[DFT (r2SCAN)] K₃OsH₇ (space group Fmm2, no. 42): nearest-neighbour bond length d(Os–H) = 1.66 Å, nearest-neighbour bond length d(K–H) = 2.55 Å